* YZnIn2 (P4/mmm): WC DOS within ~0.4 eV of E$_{F}$ 0.385 states/eV per atom